DFT results

HSE06 run on Cu4Hg8Ga3RhS16 [I-4] finished: calculated bandgap = 0.00 eV
HSE06 run on MnSc24Se24S23 [P1] finished: calculated bandgap = 1.04 eV
HSE06 run on Ag2CdSnTe4 [I-42m] finished: calculated bandgap = 0.59 eV
HSE06 run on AgIn32As7P24 [Cmm2] finished: calculated bandgap = 0.68 eV
HSE06 run on Ag2MgSiSe4 [Pc] finished: calculated bandgap = 2.36 eV
GW (G0W0@r2SCAN) run on Na3AlTe3 [P2_1/c], start: r²SCAN finished: calculated bandgap = 3.74 eV
revTPSS run on FeCo5 [P-3m1] finished: calculated bandgap = 0.00 eV
HSE06 run on Na2Te4O9 [P-1] finished: calculated bandgap = 4.44 eV
r2SCAN run on Ca2Rh3Ge5 [Ibam] finished: calculated bandgap = 0.00 eV
r2SCAN run on WPd7 [Fm-3m] finished: calculated bandgap = 0.00 eV
HSE06 run on NdHfSbO6 [P312] (remark: 4f levels left out) finished: calculated bandgap = 5.18 eV
r2SCAN+rVV10 run on ordered Mg0.25Zn0.75Se [Pmn2_1] finished: calculated bandgap = 2.24 eV
HSE06 run on RbBi4Se7 [C2/m] finished: calculated bandgap = 1.36 eV
HSE06 run on ordered Ba0.125Ca0.875TiO3 [I-4m2] finished: calculated bandgap = 3.76 eV
HSEsol run on Cd8Si8Sb15Se [C2] finished: calculated bandgap = 0.00 eV
DD-RSH-CAM with spin-orbit coupling run on Ba2Y2O5 [C2/m] finished: calculated bandgap = 5.71 eV